Within r²SCAN+rVV10, the (100) surface of Si2BAs [I-42d] is found to have a surface energy of 1.74 J/m2.

Within r2SCAN meta-GGA, the (31-2) surface plane of monoclinic Co₈Ni₃ [C2/m] is found to have a surface energy of 2.28 J/m2.